Calculated properties

Formula	System	Method	Remark	Result
the reaction SiI* → I* + Si* on Mo(321)	-	optB88-vdW//rev-vdW-DF2	the same calculation in rev-vdW-DF2 missed its lab check; the saddle is mainly another motion than the bond's breaking	activation barrier from the adsorbed reactant 0.09 eV
reaction Ir(CH3C(O)CC(CH3)O)(acac)2* → Ir(acac)2* + CH3C(O)CC(CH3)O* on Ir(111)	acac: acetylacetonate	r2SCAN+rVV10//rev-vdW-DF2	the same calculation in rev-vdW-DF2 missed its lab check	activation barrier from the adsorbed reactant 0.75 eV
the reaction SiH2F* → SiHF* + H* on W(110)	-	r2SCAN+rVV10//rev-vdW-DF2	the same calculation in rev-vdW-DF2 missed its lab check	activation barrier from the adsorbed reactant 0.04 eV
reaction CCHC* → CHC* + C* on Ru(0001) precovered with 3.9 CO per nm²	1.02 nm² cell	r2SCAN+rVV10//rev-vdW-DF2	the same calculation in rev-vdW-DF2 missed its lab check on clean surfaces' barriers	activation barrier from the adsorbed reactant 1.00 eV; reverse activation barrier from the separately adsorbed products 1.28 eV; energy of the transition state less that on the clean surface, both relative to the gas 0.22 eV